Calculated properties

With Meep, on r2SCAN, we obtain for Sc$_{15}$Ru$_{20}$In$_{4}$Ga in I4/m, No. 87 a WGP extinction ratio at 365 nm of 43.1 dB and a wire-grid polarizer transmittance at 365 nm of 62 %.
With DFT (r2SCAN), we obtain for the (021) surface of TiNbRu2 in Cmmm a vacuum work function of 3.92 eV.
Calculations on ScIn3Ga6O12N2 in P3m1 with DFT (r2SCAN) yield a formation energy from the elements of -1.94 eV atom⁻¹.
With optB88-vdW, we obtain for AlSiS$_{3}$ in Cmc2$_{1}$, No. 36 a computed E$_{g}$^dir of 2.68 eV.
Calculations on TaAu$_{2}$ (11-21) in P6/mmm, No. 191 with r2SCAN+rVV10 yield a surface formation energy of 2.19 J m⁻².
With hybrid DFT (HSE06), we obtain for RaNiO3 in P4mm a computed band gap of 0.00 eV.
Calculations on β1-Cu$_{3}$Al (110) with DFT (r2SCAN) yield a vacuum work function of 4.82 eV.
With r2SCAN+rVV10, we obtain for BaTaO$_{3}$ (211) in Pm-3m, No. 221 a surface formation energy of 1.57 J m⁻².
With Boltzmann equation in r2SCAN, we obtain for RbKMgCl$_{4}$ in Pnma, No. 62 (temperature: 300) a mean ratio of phonon line width to phonon frequency at 300 K (DFT-BTE, r2SCAN) of 7.10 %.
With Boltzmann equation in r2SCAN, we obtain for Ag2BiZn2AlTe2O12 in I41/acd (temperature: 300) a r2SCAN direction-averaged lattice thermal conductivity κ$_{L}$ at 300 K of 1.7 W m-1 K-1, a worst-direction phonon thermal conductivity k$_{ph}$ at 300 K (Boltzmann transport, r2SCAN) of 1.40 W m-1 K-1, a max-to-min anisotropy ratio of the phonon thermal conductivity at 300 K from r²SCAN BTE calculations of 1.31, a mean phonon Γ/ω (r2SCAN, 300 K) of 3.7 % and a relative coherence contribution to the lattice thermal conductivity at 300 K (BTE, r2SCAN) of 33.19 %.
Calculations on KMgHF$_{2}$ in P-3m1, No. 164 with hybrid DFT (HSE06) yield a computed band gap of 6.22 eV.
Calculations on Ge$_{5}$P$_{6}$ (201) in C2/m, No. 12 with DFT (r2SCAN) yield a vacuum work function of 5.24 eV.